Simulation summary

crystal  space group  case  functional  result
InSb  R3m  on the lattice of BiSb  BEEF-vdW  D(E) averaged from about 0.2 eV below to about 0.2 eV above EF 0.822 states/eV per atom; avg. Fermi velocity vF 7.778 10⁵ m/s
RhCo5  P-62m  -  GGA-PBEsol  D(E) averaged from about 0.2 eV below to about 0.2 eV above EF 0.992 states/eV per atom; spin polarization near the Fermi level -34.65 %; G_VRH 113.3 GPa; VRH-averaged elastic modulus E 293.9 GPa; elastic constant C11 396.3 GPa; elastic constant C12 190.2 GPa
TaMo2BC  Pmc21  -  HSE  D(E) averaged from about 0.2 eV below to about 0.2 eV above EF 0.405 states/eV per atom
Co3AgAl4  P4/mmm  at 3 GPa  DFT-LDA  D(E) averaged from about 0.2 eV below to about 0.2 eV above EF 0.491 states/eV per atom
Ce2IrGe  P21/m  on the lattice of La2IrGe  rVV10+SOC  D(E) averaged from about 0.2 eV below to about 0.2 eV above EF 2.794 states/eV per atom; maximum atom-resolved spin moment 0.423 μ_B; maximum absolute local orbital moment 0.263 μ_B
cubic SnNi3  No. 225  -  r²SCAN  D(E) averaged from about 0.2 eV below to about 0.2 eV above EF 0.676 states/eV per atom; avg. Fermi velocity vF 4.839 10⁵ m/s
tetragonal Hg3Pb2SeTe4  No. 107  -  SG4  D(E) averaged from about 0.2 eV below to about 0.2 eV above EF 0.400 states/eV per atom
1T-PtSe2  P-3m1  -  BLYP  D(E) averaged from about 0.2 eV below to about 0.2 eV above EF 0.264 states/eV per atom; avg. Fermi velocity vF 4.451 10⁵ m/s
monoclinic VZrHf4N4  No. 8  -  GGA-PBEsol  D(E) averaged from about 0.2 eV below to about 0.2 eV above EF 0.463 states/eV per atom
monoclinic Ta3Hf2Sb4  No. 8  -  r²SCAN  D(E) averaged from about 0.2 eV below to about 0.2 eV above EF 0.552 states/eV per atom
tetragonal Sn4NiPd  No. 123  +1.5% [001] uniaxial strain  BLYP  D(E) averaged from about 0.2 eV below to about 0.2 eV above EF 0.499 states/eV per atom; elastic strain energy 1.356 meV/atom; longitudinal stress in uniaxial tension (+) or compression (−) 1.015 GPa
NbMoGa6  P4/mmm  on the lattice of NbMoAl6  GGA-PBEsol  D(E) averaged from about 0.2 eV below to about 0.2 eV above EF 0.367 states/eV per atom; spin polarization near the Fermi level 39.68 %; G_VRH 70.84 GPa; VRH-averaged elastic modulus E 181.0 GPa; elastic constant C11 192.7 GPa; elastic constant C12 134.5 GPa
orthorhombic AlGaZn2La  No. 44  (001) biaxial strain, ε = +1%  rev-vdW-DF2  D(E) averaged from about 0.2 eV below to about 0.2 eV above EF 0.306 states/eV per atom
RuAu3Al4  P4/mmm  -  HSE  D(E) averaged from about 0.2 eV below to about 0.2 eV above EF 0.339 states/eV per atom; elastic constant C11 219.5 GPa; elastic constant C12 95.02 GPa; elastic constant C13 159.8 GPa; elastic constant C33 143.2 GPa; elastic constant C44 47.05 GPa
cubic MgSiCo2  No. 225  -  DFT-LDA  D(E) averaged from about 0.2 eV below to about 0.2 eV above EF 0.516 states/eV per atom; avg. Fermi velocity vF 2.915 10⁵ m/s
orthorhombic V2ZrS  No. 63  at the lattice parameters of ZrTi2S  GGA-PBEsol  D(E) averaged from about 0.2 eV below to about 0.2 eV above EF 0.628 states/eV per atom; G_VRH 78.91 GPa; VRH-averaged elastic modulus E 192.4 GPa; νH 0.219; polycrystalline longitudinal elastic wave velocity vl 6.101 km s⁻¹; transverse acoustic velocity vT in polycrystalline form 3.658 km s⁻¹